Computed values

Within r²SCAN, BaSrGe$_{3}$ (space group Cmmm) is found to have a unscreened plasma energy of free electrons of 2.05 eV, a least unscreened plasma energy over polarisations of 0.76 eV, a lowest plasmon of 11.77 eV, a sunlight absorbed by an opaque piece of 59 %, a daylight through a 10 nm film of 37 % and a width of hyperbolic range of 0.70 eV. Pd$_{8}$BiSb$_{2}$ (space group P$\bar{1}$) was studied in r²SCAN, where its states at the Fermi level equals 0.29 per eV per atom. Within r²SCAN, SrLaC4 (space group C2/m) is found to have a states at the Fermi level per eV per atom of its element (Sr 4d) of 0.14, a states at the Fermi level per eV per atom of its element (La 5d) of 0.45, a states at the Fermi level per eV per atom of its element (La 4f) of 0.068 and a states at the Fermi level per eV per atom of its element (C 2p) of 0.11. Within r²SCAN, Ba3Ir2Ga4 (space group C2/m) is found to have a states at Fermi level with spin-orbit coupling of 0.61 per eV per atom. Tl$_{2}$Ni$_{3}$PdSe$_{6}$ (space group P$\bar{3}$m1) was studied in r²SCAN, where its mean Bader charge (Tl) equals 0.51 e, its mean Bader charge (Ni) equals 0.35 e, its mean Bader charge (Pd) equals 0.30 e and its mean Bader charge (Se) equals -0.40 e. Within r²SCAN, Mg$_{3}$IrPd$_{2}$Sn$_{3}$ (space group P$\bar{6}$2m) is found to have a shear modulus of 21.9 GPa, a Young's modulus of 61.0 GPa, a Poisson ratio of 0.39, a density of 8.35 g/cm³, a hydrostatic bulk modulus of 93.9 GPa and a universal anisotropy index of 0.96. Within r²SCAN, RhPt$_{3}$ (space group Pmmm) is found to have a computed band gap with spin-orbit coupling of 0.00 eV. C18H14N4O2 (space group P-1) was studied in r2SCAN+rVV10, where its energy of formation equals -0.11 eV/atom. Within r²SCAN, AgGa$_{4}$Sn (space group C2/m) is found to have a states at the Fermi level per eV per atom of its element (Ag 4d) of 0.062, a states at the Fermi level per eV per atom of its element (Ga 4s) of 0.081, a states at the Fermi level per eV per atom of its element (Ga 4p) of 0.34, a states at the Fermi level per eV per atom of its element (Sn 5s) of 0.043 and a states at the Fermi level per eV per atom of its element (Sn 5p) of 0.25. Within r²SCAN, Ag$_{2}$NiCr$_{2}$S$_{6}$ (space group C2/m) is found to have a mean electron mass of 1.50 m_e. CoOF$_{3}$ (space group C2/m) was studied in r2SCAN+U+rVV10, where its electron mass (along b) equals 38 m_e. HfMn6Ge6 (space group P6/mmm) was studied in r²SCAN, where its quadrupole coupling size (Mn) equals 39.6 MHz and its highest NQR line (Mn) equals 11.6 MHz.